DFT results

monoclinic As2Se3 (P21/c), interstitial Al, in the growth that favours it most, with chemical potentials relative to the elements of -2.13 eV for Al by r2SCAN+rVV10 with HSE06 band edges (remark: a lower state may be missing; not converged with the cell's size; not checked against measurements) → formation energy in the +2 charge state with the Fermi level at the valence band maximum 0.79 eV
4H-carborundum, Zn substitutional on C, on the 2b site with 4 Si neighbours at a mean 1.88 Å, with the pure elements as reservoirs by HSE06 hybrid DFT (remark: not checked against measurements) → formation energy in the 0 charge state with the Fermi level at the valence band maximum 7.61 eV, formation energy in the -1 charge state with the Fermi level at the valence band maximum 9.87 eV, formation energy in the -2 charge state with the Fermi level at the valence band maximum 12.62 eV
A-lanthanum(III) oxide, N interstitial defect, with the pure elements as reservoirs by HSE06 hybrid DFT (remark: a lower state may be missing; the guest may have taken a host atom's site; not checked against measurements) → formation energy in the -3 charge state with the Fermi level at the valence band maximum 12.70 eV
macedonite (lead titanium oxide), In substitutional on Ti, in the growth that favours it most, with chemical potentials relative to the elements of -2.98 eV for In and -8.05 eV for Ti by r2SCAN with HSE06 band edges (remark: not checked against measurements) → formation energy in the -1 charge state with the Fermi level at the valence band maximum 1.58 eV, formation energy with the Fermi level at midgap 0.05 eV